First-principles data

crystal	symmetry	theory	remark	band gap shift due to zero-point motion in a fixed cell, with phonons from r2SCAN [meV]	ΔEg(300 K) at fixed lattice parameters with r2SCAN phonons [meV]
ErOF	Pnma, orthorhombic	r2SCAN's harmonic phonons	4f levels left out	-492	-637